indium orthoniobate (InNbO₄) (C2/m) / r2SCAN / density ρ: 5.26 g/cm³ / decomposition energy ΔE_d (compound minus competing phases): 45 meV per atom / cohesive energy of the solid: 5.83 eV per atom
P4S5 (P21) / r2SCAN / density ρ: 2.01 g/cm³ / decomposition energy ΔE_d (compound minus competing phases): 8 meV per atom / cohesive energy of the solid: 3.35 eV per atom [lab value: density 2.17 g/cm³ (α)]
YGaTeO₆ (P3̄1c) / r2SCAN / density ρ: 5.76 g/cm³ / decomposition energy ΔE_d (compound minus competing phases): -17 meV per atom / cohesive energy of the solid: 5.16 eV per atom
orthorhombic germanium monoselenide / r2SCAN+D4 / density ρ: 5.25 g/cm³ [lab value: density 5.52 g/cm³ (orthorhombic)]
La₉In₃O₂ (P3̄m1) / r2SCAN / density ρ: 6.70 g/cm³ / decomposition energy ΔE_d (compound minus competing phases): 59 meV per atom / cohesive energy of the solid: 4.64 eV per atom / N(E_F): 0.69 per eV per atom
Ca3Ga2O6 (I4/mmm) / r2SCAN / density ρ: 4.39 g/cm³ / decomposition energy ΔE_d (compound minus competing phases): 68 meV per atom / cohesive energy of the solid: 5.31 eV per atom
Ac₂Ir₃Ga₅ (Ibam) / r2SCAN / density ρ: 11.53 g/cm³ / decomposition energy ΔE_d (compound minus competing phases): 6 meV per atom / cohesive energy of the solid: 5.02 eV per atom / N(E_F): 0.45 per eV per atom
Ca₃FeAlZr₂SiO₁₂ (I4̄2d) / r2SCAN+U / density ρ: 4.08 g/cm³ / decomposition energy ΔE_d (compound minus competing phases): -9 meV per atom